Calculated properties

When Al diffusing along the Rh(111)/TiN(111) CSL interface (N termination) (matched at 16:13 surface cells, rotated by 13.9°, TiN strained by -0.4% and -0.4%) is calculated with RPBE (remark: the same calculation in r2SCAN missed its lab check; an idealized interface), the migration barrier of the pair of substitutional Al and a vacancy on Rh sites (along [-101]) is 1.38 eV and the migration barrier of the pair of substitutional Al and a vacancy on Rh sites (along [1-21]) is 1.38 eV.